First-principles data

optPBE-vdW predicts that a (010)-oriented Co$_2$PtNi$_3$ surface in Amm2 (thickness t = 6.4 Å) has a spin polarisation near the Fermi level of -74.11 % and a largest spin moment on one atom of 1.964 μB.
HSE predicts that substitutional rhodium on the cobalt site (Rh$_{\mathrm{Co}}$) in ScHfRuCo in F-43m (1 in every 8 substituted) has a spin polarisation near the Fermi level of 7.91 % and a largest spin moment on one atom of 1.628 μB.
GGA-PBEsol predicts that neutral hydrogen in an interstitial position (H$_{\mathrm{i}}$) in MnFePt$_2$Ni$_{12}$ in P4/mmm (32 atoms/cell) (remark: doubtful: the average over energy may be far from the value at the Fermi level itself, and can even change the other way) has a spin polarisation near the Fermi level of -37.85 %.
GGA-PBEsol predicts that substitutional erbium on the molybdenum site (Er$_{\mathrm{Mo}}$) in C11b molybdenum digermanide (1 in every 9 substituted) has a spin polarisation near the Fermi level of -37.33 %, a net spin moment of the cell of 2.56 μB and a largest spin moment on one atom of 2.603 μB.
GGA-PBEsol gives TmPtP in P-6m2 a spin polarisation near the Fermi level of -82.77 % and a largest spin moment on one atom of 1.408 μB.
r²SCAN gives substitutional iron on the ruthenium site (Fe$_{\mathrm{Ru}}$) in ruthenium(III) iodide in P6$_3$/mcm (1 in every 6 substituted) a spin polarisation near the Fermi level of 18.36 %, a net spin moment of the cell of 2.112 μB and a largest spin moment on one atom of 3.742 μB.
GGA-PBEsol predicts that Fe2ErB2 (100) in #139 (3.6 Å thick film) has a spin polarisation near the Fermi level of -77.80 % and a largest spin moment on one atom of 2.451 μB.
HSE predicts that neutral hydrogen in an interstitial position (H$_{\mathrm{i}}$) in perovskite calcium ferrate(IV) in Pnma (40 atoms/cell) has a spin polarisation near the Fermi level of 100 %, a net spin moment of the cell of 33 μB and a largest spin moment on one atom of 3.806 μB.
As measured, CeRh2Ge2 (I4/mmm) has an ordered moment of 2.15 μB (for Ce). EV93 predicts that CeRh2Ge2 in I4/mmm (remark: doubtful) has a spin polarisation near the Fermi level of 47.29 % and a largest spin moment on one atom of 0.681 μB.
GGA-PBEsol gives the (10-10) surface of Mn2ZnC in P63/mmc (7.3 Å film) (remark: doubtful) a spin polarisation near the Fermi level of -2.92 %.
HSE gives substitutional carbon on the boron site (C$_{\mathrm{B}}$) in LaMn$_2$BSi$_2$ in P4/mmm (1 in every 4 substituted) (remark: doubtful: the cells may be in different spin or electronic states, so their differences needn't come from the stated change) a spin polarisation near the Fermi level of -5.95 %, a net spin moment of the cell of 21.8 μB and a largest spin moment on one atom of 2.931 μB.
GGA-PBEsol gives a (100)-oriented CeOBiS$_2$ surface in P4/nmm (thickness t = 8.0 Å) a spin polarisation near the Fermi level of 81.16 % and a largest spin moment on one atom of 0.617 μB.
r²SCAN gives substitutional osmium on the iron site (Os$_{\mathrm{Fe}}$) in Ba$_3$RuFe$_2$O$_9$ in P-3m1 (1 in every 4 substituted) (remark: doubtful) a spin polarisation near the Fermi level of 33.47 % and a net spin moment of the cell of 22.88 μB.
GGA-PBEsol predicts that substitutional nickel on the cobalt site (Ni$_{\mathrm{Co}}$) in Fe$_3$CoP$_4$ in Pm (1 in every 4 substituted) (remark: doubtful: the average over energy may be far from the value at the Fermi level itself, and can even change the other way) has a spin polarisation near the Fermi level of -9.33 %.
HSE gives a neutral gallium interstitial (Ga$_{\mathrm{i}}$) in YCo$_3$Ga$_2$ in P6/mmm (36 atoms/cell) (remark: doubtful) a spin polarisation near the Fermi level of 31.48 %, a net spin moment of the cell of 25.43 μB and a largest spin moment on one atom of 1.807 μB.
r²SCAN gives a neutral vacant iridium site (Va$_{\mathrm{Ir}}$) in TiV$_2$Ir in F-43m (32 atoms/cell) (remark: doubtful) a spin polarisation near the Fermi level of -47.74 % and a largest spin moment on one atom of 2.076 μB.